DFT results

compound; symmetry; functional; centre of the most intense infrared absorption band [1/cm]; integrated intensity of the strongest infrared absorption band [km/mol]; sum of infrared (IR) band intensities [km/mol]; ω_LO,max [1/cm]
hexagonal cesium holmium sulfide (CsHoS2); P63/mmc, hexagonal; r2SCAN+rVV10 and r2SCAN; 177; 1079; 1410; 295